r²SCAN run on trigonal intermetallic Gd₃MgPtAu (P3m1, no. 156) finished: volumetric mass density = 10.28 g/cm^3, signed distance to the hull of all other phases (positive above) = 98 meV/atom, cohesive energy E_c = 4.52 eV per atom, density of states at the Fermi energy = 0.66 per eV per atom
r²SCAN run on hexagonal YPdAs (yttrium palladium arsenide) (P6₃/mmc, no. 194) finished: volumetric mass density = 7.47 g/cm^3, cohesive energy E_c = 4.99 eV per atom, density of states at the Fermi energy = 0.235 per eV per atom